Q: What does r²SCAN+rVV10 give for Nb2W2Te5Se3 (space group Pm)?
A: The ΔEf is -0.48 eV atom⁻¹.

Task: estimate the r²SCAN+rVV10 result for ZnSnS2 (space group P63mc).
Answer: ΔEf -0.67 eV atom⁻¹

Task: estimate the OFR2 result for TaCaBa2O6 (space group C2/m).
Answer: ΔEf -2.92 eV atom⁻¹

Q: What does r²SCAN-L give for Ta3CdB8 (space group P6/mmm) (remark: doubtful: it relaxed to a cell whose proportions differ from the given one's by over 8%)?
A: The ΔEf is -0.38 eV atom⁻¹.